DFT results

1. exchange reaction Si(OCH<sub>3</sub>)<sub>4</sub>(g) + GeH<sub>4</sub>(g) → SiH(OCH<sub>3</sub>)<sub>3</sub>(g) + GeH<sub>3</sub>OCH<sub>3</sub>(g): transition-state theory with Eckart tunneling on r2SCAN-D4//ωB97X-D3(BJ) (remark: not checked against measurements) base-10 logarithm of the limiting high-pressure rate constant k<sub>∞</sub> in cm³ molecule⁻¹ s⁻¹ at 100 °C -36.1, base-10 logarithm of the limiting high-pressure rate constant k<sub>∞</sub> in cm³ molecule⁻¹ s⁻¹ at 200 °C -31.5, base-10 logarithm of the limiting high-pressure rate constant k<sub>∞</sub> in cm³ molecule⁻¹ s⁻¹ at 300 °C -28.4, base-10 logarithm of the limiting high-pressure rate constant k<sub>∞</sub> in cm³ molecule⁻¹ s⁻¹ at 400 °C -26.3
2. La-doped HfO<sub>2</sub>/SiO<sub>2</sub> gate stack on Si(001), Hf atom (bonded to 6 O at 2.03 to 2.11 Å; 5.3 Å into the amorphous HfO2 from the SiO2/HfO2 interface nearest the channel's lower face) in a stack: PBEsol ΔSCF on HSE06 geometries (remark: atoms' shifts narrowly missed their lab check; one small model of the interface; a final state kept from drawing electrons into an empty level; the frozen core made Hf's shifts 21% too large in test molecules) Hf 4f core-electron binding energy shift (ΔCEBE), with the a-HfO<sub>2</sub> interior average set to zero -0.32 eV, initial-state contribution to the Hf 4f core-level shift relative to the mean line inside the amorphous HfO<sub>2</sub> -0.33 eV, ΔBE(Hf 4f) from final-state screening (vs. a-HfO<sub>2</sub> interior average) 0.01 eV
3. the aqueous oxidation of the Ge-Si bond of GeH(SiH3)(OH)-SiH3 (a cluster model of SiGe) by H2SO5, 3 further explicit waters, etchant at 1 mol/L, its parts already together, an alternative to the lowest path found, multistep oxidation: r2SCAN-D4/SMD//B3LYP-D4 (remark: this method missed its lab check; ωB97M-V's barriers for Ge and SiGe are far above those from measured etch rates) maximum Gibbs energy rise from the reactants or any minimum to a later transition state at 25 °C 68.4 kJ/mol
4. F occupying the oxygen site in amorphous 1:3:6 In-Ga-Zn oxide, at an O site with original Ga–O bonds of 1.87 and 1.95 Å and Zn–O bonds of 1.99 and 2.33 Å: DFT (r2SCAN) (remark: a learned potential made the glass; not checked against measurements; one site in one model) Fermi level, counted upwards from the conduction band minimum, at which the ion takes two electrons and parts into a neutral O vacancy and a distant ion (charge +1) 0.62 eV
5. Si dangling bond (backed by three Si) with added SH near the interface of nitrided SiO2 on Si(001), at a depth of 1.4 Å in the Si from interface 1: DFT (r2SCAN) (remark: one site in one model; its depth differs with its charge; this method missed its lab check) S-H bond distance, charge state 0 1.340 Å, harmonic S–H stretching wavenumber in charge state 0 2702 1/cm, S-H stretch wavenumber with anharmonic correction, charge 0 2607 1/cm, harmonic S-D stretch wavenumber at charge state 0 1940 1/cm, anharmonic S-deuterium stretching vibrational frequency in the 0 charge state 1891 1/cm
6. F on O's site in amorphous InGaZnO4 of low density (5.53 g/cm³), at an O site originally bonded to Ga at 1.83 Å, Zn at 1.98 Å, In at 2.16 Å, Zn at 2.49 Å: DFT (r2SCAN) (remark: a learned potential made the glass; not checked against measurements; one site in one model) Fermi level, counted upwards from the conduction band minimum, at which the ion takes two electrons and parts into a neutral O vacancy and a distant ion (charge +1) 0.71 eV
7. hydroxylated hexagonal La<sub>2</sub>O<sub>3</sub>(0001) surface with 10.0 OH/nm², band of the O-H stretch of OH bonded to three La (7 modes per cell), cell covering 1.2 square nanometres: rev-vdW-DF2 (remark: one of several forms of this termination) mean internuclear distance r of the bonds taking part in the stretch 0.972 Å
8. subsurface interstitial N under the Mo(111) surface, the most weakly bound atom of an adsorbed layer of 9.7 N atoms/nm² (5 per cell), with the others left on the surface, most stable site 2.15 to 4.3 Å deep: RPBE on rescaled rev-vdW-DF2 geometries (remark: the same calculation in rev-vdW-DF2 missed its lab check on pure metals; the layer reconstructs the surface, and other reconstructions may be lower) ΔE vs. N(ads) 1.31 eV
9. SiO2 on GaN(1-100), Ga atom (bonded to 3 N at 1.97 to 2.07 Å and 1 Ga at 2.65 Å; 1.9 Å from the defect's centre; 4.5 Å into the GaN from the interface) (the higher in binding energy of 2 such) at an N vacancy (charge -1; 3.4 Å into the GaN from the interface) in a stack: hybrid DFT (HSE06) (remark: one small model of the interface) net charge on Ga from ground-state IAO population analysis 0.54 e
10. the reaction C2H2* → 2 CH* on Co/Si-terminated CoSi2(110): harmonic transition-state theory on r2SCAN+rVV10//rev-vdW-DF2 (remark: the same calculation in rev-vdW-DF2 missed its lab check on barriers) lg(k<sub>fwd</sub>/s⁻¹) at 200 °C -7.3, lg(k<sub>fwd</sub>/s⁻¹) at 300 °C -3.7, lg(k<sub>fwd</sub>/s⁻¹) at 400 °C -1.2, log10 of the site-normalized backward rate constant in s⁻¹ at unit coverages, 300 °C -3.6, log10 of the reactive sticking coefficient at 300 °C 0.0
11. O vacancy occupied by a single H atom in a-SnO<sub>2</sub>, average over 8 sites with 3 Sn around the site: hybrid DFT (HSE06) (remark: a learned potential made the glass; not checked against measurements; the RPA puts such levels lower in energy; some of its traps are shallow in r2SCAN, and may ionise in a larger cell; at some sites another trap is over 1 eV lower) charge-state transition level (1−/1+) under the CBM -0.98 eV
12. OH-terminated m-HfO<sub>2</sub>(-111) (terminal OH: 2.3 nm⁻², bridging OH: 2.3 nm⁻²), C atom (in C4H10Ga; bonded to 3 H and C; 2.0 Å above the adsorbate-free surface's top heavy atom) of the adsorbed product of the step O-H* + GaEt3 → O-GaEt2* + C2H6, surface concentration Γ = 0.76 nm⁻²: r2SCAN on r2SCAN+rVV10 geometries (remark: the product may have lower forms) ground-state QTAIM charge of C 0.12 e, QTAIM charge of C in the presence of the core hole, including the hole's charge -1.07 e, ΔN<sub>Bader</sub> of the adsorbate (core-hole state minus ground state, overestimates charge transfer) 0.10
13. amorphous GaZnO_x (Ga/Zn = 1/1), O atom (bonded to 1 Ga and 2 Zn at 1.82 to 2.00 Å), quenched sample no. 8, free of defects: DFT (r2SCAN) (remark: such values missed their lab check; a learned potential made the glass) C_Q(¹⁷O) 5.49 MHz, EFG asymmetry parameter η 0.33
14. gas-phase oxygen transfer Cu(acac) + N2O → CuO(acac) + N2, acac: acetylacetonate: r2SCAN-D4//ωB97X-D3(BJ) (remark: the same calculation in ωB97M-V missed its lab check on transition metals' reaction enthalpies) Δ<sub>r</sub>H(298 K) -79.2 kJ/mol
15. diffusion of the pair of substitutional P and a vacancy on Si sites in bulk C11b WSi2: DFT-PBEsol (remark: not checked against measurements) migration energy 0.96 eV
16. amorphous In-Ga-Zn-O (In:Ga:Zn = 2:1:3), In atom (bonded to 5 O; to 6 O without the defect; 3.85 Å from the defect) at an O vacancy (charge +2; the missing O was bonded to 1 Ga and 3 Zn; nearest metals Zn at 2.3 Å, Zn at 2.4 Å, Zn at 2.6 Å, Ga at 3.0 Å and Zn at 3.4 Å): DFT (r2SCAN) (remark: such values missed their lab check, which had only other elements; a learned potential made the glass) QCC C_Q for In-115 -359 MHz, EFG asymmetry parameter η 0.55
17. MoI4 adsorbed on Si-terminated Mo3Si(110) precovered with 3.7 N(CH3)2 per nm², 1.35 nm² cell: RPBE//rev-vdW-DF2 (remark: the same calculation in rev-vdW-DF2 missed its lab check on clean surfaces; the layer rearranges into a higher form than its reference, and a lower one may exist; the search may have missed a lower arrangement of the layer) binding energy to the surface (negative if bound) 1.66 eV
18. surface reaction SiI<sub>3</sub>OCH<sub>3</sub>_ad → SiI<sub>2</sub>OCH<sub>3</sub>_ad + I_ad on Si-terminated NbSi<sub>2</sub>(10-12) in the presence of 11.7 coadsorbed O per nm², 1.53 nm² of surface per periodic cell: rev-vdW-DF2 (remark: this method missed its lab check on clean surfaces' barriers; the surface itself rearranges; the layer rearranges into a lower form than its reference; the layer rearranges into a higher form than its reference, and a lower one may exist; the layer has a lower arrangement that the search missed; may include a further rebuilding of the surface) E<sub>TS</sub> − E(separately adsorbed products) 2.01 eV
19. post-reaction complex of the ligand exchange MoOCl<sub>3</sub> + Al(C<sub>2</sub>H<sub>5</sub>)<sub>3</sub> → MoO(C<sub>2</sub>H<sub>5</sub>)Cl<sub>2</sub> + Al(C<sub>2</sub>H<sub>5</sub>)<sub>2</sub>Cl in the gas phase, spin-1/2 state: r2SCAN-D4//ωB97X-D3(BJ) (remark: not checked against measurements) H(298 K) − ΣH(free reactants, 298 K) -196.1 kJ/mol
20. the reaction AlHCl2* → AlCl2* + H* on Co(0001): RPBE//rev-vdW-DF2 (remark: a bond is so stretched that an adsorbate may be little more than its pieces; no saddle, as the path falls straight to the products; the top lies below the separated reactants or products) peak energy of the proposed reaction pathway with respect to the adsorbed reactant -0.11 eV
21. amorphous In-Ga-Zn-O (In:Ga:Zn = 10:1:1), In atom (bonded to 6 O; to 5 O without the defect; 2.98 Å from the defect) at an O vacancy holding two H (charge +2; as one H on metal and a hydroxyl; the missing O was bonded to 3 In and 1 Ga; nearest metals Ga at 1.8 Å, In at 2.2 Å, In at 2.5 Å, In at 2.8 Å and In at 3.6 Å): HSE06 on r2SCAN geometries (remark: such values missed their lab check, which had only other elements; a learned potential made the glass; includes a lasting rearrangement of the glass; the sign means little, as η is near 1) QCC C_Q for In-115 -213 MHz
22. tetragonal diplatinum silicide (space group I4/mmm), substrate-free layer, 0.41 nm thick, parallel to the (112) plane, conduction along [1-10] at 300 K, 2 atomic planes thick: RPBE on rescaled r2SCAN geometries (remark: not checked against measurements) ballistic electrical conductance per unit width with a rigid -0.2 eV shift of the Fermi level 3.47 G₀/nm, ballistic electrical conductance per unit width with a rigid -0.1 eV shift of the Fermi level 3.38 G₀/nm, ballistic electrical conductance per unit width with a rigid +0.1 eV shift of the Fermi level 3.43 G₀/nm, ballistic electrical conductance per unit width with a rigid +0.2 eV shift of the Fermi level 3.33 G₀/nm
23. F-43m SiGe with [Mn_Si] = 1.5×10²¹ cm⁻³ (6.25% of Si sites), ordered alloy supercell, periodic charge-neutral doping, pristine r2SCAN lattice constants, SOC not included: LAK on r2SCAN geometries (remark: not checked against measurements; its carriers are neither clearly free nor bound; the valence band edge is ill-defined) calculated mean energy of the majority-spin in-gap impurity band above the valence band maximum 0.40 eV, calculated bottom of the majority-spin impurity band in the band gap, measured from the valence band maximum 0.12 eV, calculated highest energy of the dopant-induced gap band in the majority spin channel with respect to the VBM 0.89 eV, majority-spin in-gap impurity band (IB) filling factor 9 %, Mn site-projected character of the majority-spin impurity band (IB) within the bandgap 23 %, weight of the majority-spin in-gap impurity band on the neighbors of Mn 35 %
24. hexagonal palladium silicide (space group P-62m), substitutional Mo impurity at the Si site (Mo<sub>Si</sub>), energetically preferred site among the inequivalent ones: DFT (r2SCAN) (remark: not checked against measurements) Mo impurity formation energy, referenced to bulk Mo and bulk Si 3.50 eV